Computed values

Calculations on F6 Hg1 Pd1 [R-3] with SevenNet-l3i5+D3(BJ) (machine-learned potential) yield a min. optical phonon freq. at Γ (imag. as negative) of 92.10 cm-1. With MACE-MPA-0 (machine-learned potential), we obtain for C1 Mo1 V2 [Cmcm] a min. optical phonon freq. at Γ (imag. as negative) of 120.6 cm-1. With r2SCAN+rVV10, we obtain for MgMoO4 [C2/c] a min. optical phonon freq. at Γ (imag. as negative) of 111.7 cm-1. Calculations on In1 Pd8 Sn2 [C2/m] with DFT-r2SCAN yield a min. optical phonon freq. at Γ (imag. as negative) of 63.77 cm-1. Calculations on In4 Ir1 [Im-3m] with DFT-HSE06 yield a min. optical phonon freq. at Γ (imag. as negative) of -28.62 cm-1. Calculations on Cd3 Hg3 S1 Se5 [Cm] with Stillinger-Weber (force field) yield a min. optical phonon freq. at Γ (imag. as negative) of 43.97 cm-1. With MACE-MPA-0+D3(BJ) (machine-learned potential), we obtain for Ge2 Hg1 O5 [P-1] a min. optical phonon freq. at Γ (imag. as negative) of 38.32 cm-1. With MACE-MPA-0 (machine-learned potential), we obtain for Hg5 Mg1 S3 Te3 [P3m1] a min. optical phonon freq. at Γ (imag. as negative) of 16.64 cm-1.